Calculations on Mn2Zn3Sb4 in P3m1 with r2SCAN+rVV10 yield a computed band gap of 0.00 eV.
With HSE, we obtain for Mn₂HfSe₄ in Cmmm, no. 65 a computed band gap of 1.56 eV.